Computed values

We ran scalar-relativistic r²SCAN on the isolated neutral Si–Nb diatomic system (zero of energy at infinitely separated atoms, lowest electronic state obtained) (remark: not checked against measurements) and found that its pair interaction energy at an interatomic distance of 1.8 Å is -0.033 eV and its pair interaction energy at an interatomic distance of 2 Å is -2.151 eV. When the isolated neutral Mg–Fe diatomic system (zero of energy at infinitely separated atoms, lowest electronic state obtained) is calculated with scalar-relativistic CCSD(T) (remark: not checked against measurements), the pair interaction energy at an interatomic distance of 0.15 Å is 10630.2 eV, the pair interaction energy at an interatomic distance of 0.2 Å is 6056.4 eV, the pair interaction energy at an interatomic distance of 0.25 Å is 3830.7 eV, the pair interaction energy at an interatomic distance of 0.3 Å is 2585.0 eV, the pair interaction energy at an interatomic distance of 0.35 Å is 1741.1 eV and the pair interaction energy at an interatomic distance of 0.4 Å is 1202.3 eV. When an isolated pair of neutral Cr and Zn atoms (lowest electronic state found, relative to the separate atoms) is calculated with scalar-relativistic PBE0 (remark: not checked against measurements), the pair interaction energy at an interatomic distance of 2 Å is 1.288 eV, the pair interaction energy at an interatomic distance of 2.2 Å is 0.298 eV and the pair interaction energy at an interatomic distance of 2.4 Å is -0.127 eV. We ran scalar-relativistic ωB97M-V on the isolated neutral Pd–Ag diatomic system (zero of energy at infinitely separated atoms, lowest electronic state obtained) (remark: not checked against measurements) and found that its pair interaction energy at an interatomic distance of 0.35 Å is 8489.5 eV, its pair interaction energy at an interatomic distance of 0.4 Å is 5824.4 eV, its pair interaction energy at an interatomic distance of 0.45 Å is 4174.3 eV, its pair interaction energy at an interatomic distance of 0.5 Å is 3092.2 eV, its pair interaction energy at an interatomic distance of 0.6 Å is 1764.5 eV and its pair interaction energy at an interatomic distance of 0.7 Å is 1008.8 eV. We ran scalar-relativistic Hartree-Fock on the isolated neutral Sr–Xe diatomic system (zero of energy at infinitely separated atoms, lowest electronic state obtained) (remark: not checked against measurements) and found that its pair interaction energy at an interatomic distance of 3.75 Å is 0.308 eV, its pair interaction energy at an interatomic distance of 4 Å is 0.214 eV and its pair interaction energy at an interatomic distance of 4.4 Å is 0.117 eV. We ran scalar-relativistic MP2 on the isolated neutral Mg–Ni diatomic system (zero of energy at infinitely separated atoms, lowest electronic state obtained) (remark: not checked against measurements) and found that its pair interaction energy at an interatomic distance of 0.15 Å is 11286.4 eV, its pair interaction energy at an interatomic distance of 0.2 Å is 6450.1 eV, its pair interaction energy at an interatomic distance of 0.25 Å is 4113.3 eV, its pair interaction energy at an interatomic distance of 0.3 Å is 2708.7 eV, its pair interaction energy at an interatomic distance of 0.35 Å is 1819.4 eV and its pair interaction energy at an interatomic distance of 0.4 Å is 1262.5 eV. When the isolated neutral Mg–Mo diatomic system (zero of energy at infinitely separated atoms, lowest electronic state obtained) is calculated with scalar-relativistic r²SCAN (remark: not checked against measurements), the pair interaction energy at an interatomic distance of 0.2 Å is 9410.4 eV, the pair interaction energy at an interatomic distance of 0.25 Å is 5796.0 eV, the pair interaction energy at an interatomic distance of 0.3 Å is 3774.5 eV, the pair interaction energy at an interatomic distance of 0.35 Å is 2592.3 eV, the pair interaction energy at an interatomic distance of 0.4 Å is 1861.4 eV and the pair interaction energy at an interatomic distance of 0.45 Å is 1370.7 eV. We ran scalar-relativistic r²SCAN on the isolated neutral Zn–La diatomic system (zero of energy at infinitely separated atoms, lowest electronic state obtained) (remark: not checked against measurements; r2SCAN's free La atom has a configuration that isn't the lowest in CCSD(T)) and found that its pair interaction energy at an interatomic distance of 1.6 Å is 15.22 eV, its pair interaction energy at an interatomic distance of 1.8 Å is 7.145 eV, its pair interaction energy at an interatomic distance of 2 Å is 3.179 eV, its pair interaction energy at an interatomic distance of 2.2 Å is 1.133 eV, its pair interaction energy at an interatomic distance of 2.4 Å is 0.115 eV and its pair interaction energy at an interatomic distance of 2.6 Å is -0.355 eV. We ran scalar-relativistic r²SCAN on the isolated neutral Mg–Sn diatomic system (zero of energy at infinitely separated atoms, lowest electronic state obtained) (remark: not checked against measurements) and found that its pair interaction energy at an interatomic distance of 1.1 Å is 67.51 eV, its pair interaction energy at an interatomic distance of 1.2 Å is 44.90 eV, its pair interaction energy at an interatomic distance of 1.3 Å is 30.70 eV, its pair interaction energy at an interatomic distance of 1.4 Å is 21.42 eV, its pair interaction energy at an interatomic distance of 1.5 Å is 15.04 eV and its pair interaction energy at an interatomic distance of 1.6 Å is 10.52 eV. When the isolated neutral Co–Mo diatomic system (zero of energy at infinitely separated atoms, lowest electronic state obtained) is calculated with scalar-relativistic r²SCAN (remark: not checked against measurements; r2SCAN's free Co atom has a configuration that isn't the lowest in CCSD(T)), the pair interaction energy at an interatomic distance of 1.5 Å is 5.198 eV, the pair interaction energy at an interatomic distance of 1.6 Å is 2.293 eV, the pair interaction energy at an interatomic distance of 1.8 Å is -0.096 eV and the pair interaction energy at an interatomic distance of 2 Å is -0.928 eV. We ran scalar-relativistic r²SCAN on the isolated neutral Si–Ti diatomic system (zero of energy at infinitely separated atoms, lowest electronic state obtained) (remark: not checked against measurements) and found that its pair interaction energy at an interatomic distance of 0.15 Å is 10702.2 eV, its pair interaction energy at an interatomic distance of 0.2 Å is 6123.7 eV, its pair interaction energy at an interatomic distance of 0.25 Å is 3880.1 eV, its pair interaction energy at an interatomic distance of 0.3 Å is 2662.0 eV, its pair interaction energy at an interatomic distance of 0.35 Å is 1827.6 eV and its pair interaction energy at an interatomic distance of 0.4 Å is 1279.5 eV. We ran scalar-relativistic MP2 on the isolated neutral F–As diatomic system (zero of energy at infinitely separated atoms, lowest electronic state obtained) (remark: not checked against measurements; less sure, as one determinant describes the pair poorly) and found that its pair interaction energy at an interatomic distance of 0.25 Å is 3657.4 eV. When the isolated neutral Zn–Re diatomic system (zero of energy at infinitely separated atoms, lowest electronic state obtained) is calculated with scalar-relativistic ωB97M-V (remark: not checked against measurements; lacks spin-orbit coupling, which matters here), the pair interaction energy at an interatomic distance of 1.6 Å is 12.99 eV, the pair interaction energy at an interatomic distance of 1.8 Å is 6.084 eV, the pair interaction energy at an interatomic distance of 2 Å is 2.926 eV, the pair interaction energy at an interatomic distance of 2.2 Å is 1.283 eV, the pair interaction energy at an interatomic distance of 2.4 Å is 0.535 eV and the pair interaction energy at an interatomic distance of 2.6 Å is 0.190 eV. When the isolated neutral Rb–Y diatomic system (zero of energy at infinitely separated atoms, lowest electronic state obtained) is calculated with scalar-relativistic LDA (remark: not checked against measurements), the pair interaction energy at an interatomic distance of 1.3 Å is 64.42 eV, the pair interaction energy at an interatomic distance of 1.4 Å is 44.80 eV, the pair interaction energy at an interatomic distance of 1.5 Å is 31.42 eV, the pair interaction energy at an interatomic distance of 1.6 Å is 22.08 eV, the pair interaction energy at an interatomic distance of 1.8 Å is 10.77 eV and the pair interaction energy at an interatomic distance of 2 Å is 5.108 eV. When an isolated pair of neutral P and Bi atoms (lowest electronic state found, relative to the separate atoms) is calculated with scalar-relativistic CCSD(T) (remark: not checked against measurements; lacks spin-orbit coupling, which matters here), the pair interaction energy at an interatomic distance of 1 Å is 155.3 eV, the pair interaction energy at an interatomic distance of 1.1 Å is 102.2 eV, the pair interaction energy at an interatomic distance of 1.2 Å is 68.16 eV, the pair interaction energy at an interatomic distance of 1.3 Å is 45.34 eV, the pair interaction energy at an interatomic distance of 1.4 Å is 29.60 eV and the pair interaction energy at an interatomic distance of 1.5 Å is 18.58 eV. When the isolated neutral P–S diatomic system (zero of energy at infinitely separated atoms, lowest electronic state obtained) is calculated with scalar-relativistic CCSD(T) (remark: not checked against measurements), the pair interaction energy at an interatomic distance of 0.9 Å is 100.8 eV, the pair interaction energy at an interatomic distance of 1 Å is 66.93 eV, the pair interaction energy at an interatomic distance of 1.1 Å is 42.24 eV, the pair interaction energy at an interatomic distance of 1.2 Å is 24.83 eV, the pair interaction energy at an interatomic distance of 1.3 Å is 13.17 eV and the pair interaction energy at an interatomic distance of 1.4 Å is 5.645 eV. When the isolated neutral Co–Cd diatomic system (zero of energy at infinitely separated atoms, lowest electronic state obtained) is calculated with scalar-relativistic r²SCAN (remark: not checked against measurements; r2SCAN's free Co atom has a configuration that isn't the lowest in CCSD(T)), the pair interaction energy at an interatomic distance of 1.6 Å is 10.53 eV, the pair interaction energy at an interatomic distance of 1.8 Å is 3.789 eV, the pair interaction energy at an interatomic distance of 2 Å is 0.895 eV, the pair interaction energy at an interatomic distance of 2.2 Å is -0.275 eV and the pair interaction energy at an interatomic distance of 2.4 Å is -0.661 eV. We ran scalar-relativistic Hartree-Fock on an isolated pair of neutral Mg and Pd atoms (lowest electronic state found, relative to the separate atoms) (remark: not checked against measurements) and found that its pair interaction energy at an interatomic distance of 0.5 Å is 1065.6 eV, its pair interaction energy at an interatomic distance of 0.6 Å is 605.4 eV, its pair interaction energy at an interatomic distance of 0.7 Å is 364.4 eV, its pair interaction energy at an interatomic distance of 0.8 Å is 228.9 eV, its pair interaction energy at an interatomic distance of 0.9 Å is 147.2 eV and its pair interaction energy at an interatomic distance of 1 Å is 94.83 eV. When an isolated pair of neutral Co and Cu atoms (lowest electronic state found, relative to the separate atoms) is calculated with scalar-relativistic PBE0 (remark: not checked against measurements), the pair interaction energy at an interatomic distance of 0.6 Å is 630.7 eV, the pair interaction energy at an interatomic distance of 0.7 Å is 359.9 eV, the pair interaction energy at an interatomic distance of 0.8 Å is 217.5 eV, the pair interaction energy at an interatomic distance of 0.9 Å is 131.7 eV, the pair interaction energy at an interatomic distance of 1 Å is 79.53 eV and the pair interaction energy at an interatomic distance of 1.1 Å is 48.49 eV. We ran scalar-relativistic Hartree-Fock on the isolated neutral Ti–Pb diatomic system (zero of energy at infinitely separated atoms, lowest electronic state obtained) (remark: not checked against measurements; lacks spin-orbit coupling, which matters here) and found that its pair interaction energy at an interatomic distance of 1.6 Å is 21.44 eV, its pair interaction energy at an interatomic distance of 1.8 Å is 10.69 eV, its pair interaction energy at an interatomic distance of 2 Å is 5.050 eV, its pair interaction energy at an interatomic distance of 2.2 Å is 1.917 eV and its pair interaction energy at an interatomic distance of 2.4 Å is 0.347 eV. We ran scalar-relativistic ωB97M-V on the isolated neutral Al–Ti diatomic system (zero of energy at infinitely separated atoms, lowest electronic state obtained) (remark: not checked against measurements) and found that its pair interaction energy at an interatomic distance of 1.6 Å is 5.773 eV, its pair interaction energy at an interatomic distance of 1.8 Å is 2.548 eV, its pair interaction energy at an interatomic distance of 2 Å is 0.637 eV and its pair interaction energy at an interatomic distance of 2.2 Å is -0.357 eV. When the isolated neutral Li–Pb diatomic system (zero of energy at infinitely separated atoms, lowest electronic state obtained) is calculated with scalar-relativistic CCSD(T) (remark: not checked against measurements; lacks spin-orbit coupling, which matters here), the pair interaction energy at an interatomic distance of 2.2 Å is -0.974 eV. We ran scalar-relativistic CCSD(T) on the isolated neutral Co–Sr diatomic system (zero of energy at infinitely separated atoms, lowest electronic state obtained) (remark: not checked against measurements) and found that its pair interaction energy at an interatomic distance of 0.8 Å is 299.4 eV, its pair interaction energy at an interatomic distance of 0.9 Å is 172.8 eV, its pair interaction energy at an interatomic distance of 1 Å is 103.1 eV, its pair interaction energy at an interatomic distance of 1.1 Å is 62.79 eV, its pair interaction energy at an interatomic distance of 1.2 Å is 38.46 eV and its pair interaction energy at an interatomic distance of 1.3 Å is 23.38 eV. When the isolated neutral Ar–Xe diatomic system (zero of energy at infinitely separated atoms, lowest electronic state obtained) is calculated with scalar-relativistic PBE0 (remark: the same calculation in r2SCAN missed its lab check on noble gases' repulsion below 80 eV), the pair interaction energy at an interatomic distance of 0.6 Å is 1006.0 eV, the pair interaction energy at an interatomic distance of 0.7 Å is 611.1 eV, the pair interaction energy at an interatomic distance of 0.8 Å is 398.0 eV, the pair interaction energy at an interatomic distance of 0.9 Å is 270.5 eV, the pair interaction energy at an interatomic distance of 1 Å is 189.2 eV and the pair interaction energy at an interatomic distance of 1.1 Å is 133.9 eV.